Q: What does HSE06 give for the monoclinic CuGe2P3(010) surface [No. 9] (slab thickness = 17.0 Å)?
A: The theoretical energy band gap is 0.27 eV.
Experiment gives bulk CuGe2P3 (phase not stated) a band gap of 0.9 eV (298 K).